Computed values

Q: What does harmonic transition-state theory on r2SCAN+rVV10//rev-vdW-DF2 give for the reaction Ru(EtCp)2* + H* → Ru(EtCp)* + EtCpH* on Ru(0001) (EtCpH: 1-ethylcyclopentadiene) (remark: the same calculation in rev-vdW-DF2 missed its lab check on barriers; the path may rise further; only an estimate, as no saddle converged)?
A: The log10 k_fwd (s⁻¹ per site, unit coverages) at 200 °C is -3.0, the log10 k_fwd (s⁻¹ per site, unit coverages) at 300 °C is -0.3, the log10 k_fwd (s⁻¹ per site, unit coverages) at 400 °C is 1.7 and the log10 of the reverse rate constant in s⁻¹ at 300 °C, per site at unit coverages is -14.1.

Q: What does harmonic transition-state theory on rev-vdW-DF2 give for the reaction Mo(cyclo[CCHCHCHCHCH])(C6H6)* → Mo(C6H6)* + cyclo[CCHCHCHCHCH]* on Mo(110) (remark: this method missed its lab check on barriers; the barrier may be too low, as DFT didn't follow the whole path; the barrier may be far too high, as the path may not begin at the reactant's lowest pose)?
A: The lg(k_fwd/s⁻¹) at 200 °C is 1.5, the lg(k_fwd/s⁻¹) at 300 °C is 3.6, the lg(k_fwd/s⁻¹) at 400 °C is 5.1 and the log10 of the reverse rate constant in s⁻¹ at 300 °C, per site at unit coverages is 6.6.